First-principles data

Pb1 S1(10-10) surface in P6_3mc, 3.6 Å thick
functional: DFT (LDA)
E_vac − E_CBM: 3.9 eV
experiment: Pb1 S1 (Fm-3m): electron affinity 4.6 eV (300 K)

WSSe in Cm, sheet, 1 layer
functional: HSE06@PBE
remark: doubtful
E_vac − E_CBM: 3.6 eV

beta-GaS in P6_3/mmc, two-dimensional (2D) nanosheet, 1L nanosheet
functional: PBE+rVV10L
E_vac − E_CBM: 3.8 eV

antifluorite Mg2Pb(110) surface, 19.6 Å thick
functional: DFT (r2SCAN)
E_vac − E_CBM: 3.7 eV

rock-salt AgCl in Fm-3m, (001) surface, 5.6 Å film
functional: DFT (r2SCAN)
E_vac − E_CBM: 4.2 eV
experiment: AgCl (Fm-3m): electron affinity 3 eV

Ga2 Se1 Te1 in Cm, two-dimensional (2D) nanosheet, 3-layer stack
functional: DFT (LDA)
remark: doubtful
E_vac − E_CBM: 4.1 eV

wurtzite MgO in P63mc, (10-10) surface, 8.6 Å film
functional: DFT (PBEsol)
E_vac − E_CBM: 2.6 eV
experiment: MgO (Fm-3m): electron affinity 0.85 eV

Pt2Pd2Se4Te3S, sheet
functional: DFT (r2SCAN)
remark: doubtful
E_vac − E_CBM: 3.8 eV

tetragonal BaSnF4, two-dimensional (2D) nanosheet, 1L nanosheet
functional: PBE+D3
E_vac − E_CBM: 1.0 eV

Mo2 O11 Ta2 in R-3m, two-dimensional (2D) nanosheet, 2-layer stack
functional: PBE+D3(BJ)
E_vac − E_CBM: 6.0 eV

Al2 Ga1 In1 Sb4(010) surface in Cm, 8.8 Å thick
functional: LAK
E_vac − E_CBM: 3.9 eV

Bi1 Sb3 Se2 Te4 in Pm, two-dimensional (2D) nanosheet, 1L nanosheet
functional: r²SCAN+D3(BJ)
remark: doubtful
E_vac − E_CBM: 4.1 eV

Bi1 Cl2 Cu1 S1(100) surface in Cmcm, 8.0 Å thick
functional: PBEsol+D3
E_vac − E_CBM: 4.5 eV

Pt1 S2 in P-3m1, two-dimensional (2D) nanosheet, 1L nanosheet
functional: HSEsol
E_vac − E_CBM: 4.4 eV

CdZnTe2 in P3m1, (11-20) surface, 13.3 Å film
functional: DFT (PBEsol)
E_vac − E_CBM: 3.7 eV

columbite TiO2(001) surface, 9.8 Å thick
functional: DFT (LDA)
E_vac − E_CBM: 4.8 eV
experiment: TiO2 (rutile, P42/mnm): electron affinity 3.9 eV (approximate)

black As, two-dimensional (2D) nanosheet, 2-layer stack
functional: DFT (r2SCAN)
E_vac − E_CBM: 4.1 eV

Ga2 S1 Se1 in P6_3mc, two-dimensional (2D) nanosheet, 4-layer stack
functional: HSE06@PBE
remark: doubtful
E_vac − E_CBM: 3.4 eV

α-cristobalite-like CO2 in P41212, (100) surface, 6.0 Å film
functional: DFT (PBE)
E_vac − E_CBM: 3.8 eV

Mo1 S4 W1, two-dimensional (2D) nanosheet
functional: hybrid DFT (HSE06)
E_vac − E_CBM: 4.1 eV

NaYO2 in R-3m, (11-20) surface, 6.8 Å film
functional: HSE06@PBE
E_vac − E_CBM: 1.4 eV

zinc-blende GaAs(110) surface in F-43m, 6.0 Å thick
functional: LAK
E_vac − E_CBM: 4.6 eV
experiment: electron affinity 4.13 eV (single crystal, (110) face, 298 K, cleaved surface)

P1 S3 Zn1 in C2/m, two-dimensional (2D) nanosheet, 1L nanosheet
functional: HSE06@PBE
E_vac − E_CBM: 3.3 eV

GeSiO4 in P-421m, (100) surface, 6.5 Å film
functional: HSE06@PBE
E_vac − E_CBM: 5.0 eV